tetragonal BeB2O4 (I-4) was studied in PBE, where its volume equals 7.1 Å³ per atom.

cubic FeLiO2 (Fd-3m) was studied in r2SCAN, where its magnetic moment per atom equals 0.00 μB per atom.